First-principles data

An O atom (bonded to 3 Ga and 1 Zn; 3.23 Å from the defect) at interstitial H (charge -1; as a hydroxyl; nearest metals Ga at 2.5 Å, Zn at 2.7 Å, In at 3.0 Å, In at 3.2 Å and Zn at 3.6 Å) in InGaZnO4 in the amorphous phase was studied in r2SCAN (remark: such values missed their lab check; a learned potential made the glass; metals trap two of the electrons, and in HSE06 such forms are almost never as stable as charge +1; includes a lasting rearrangement of the glass), where its ¹⁷O NMR quadrupolar coupling parameter C_Q equals 2.27 MHz and its quadrupolar asymmetry equals 0.89.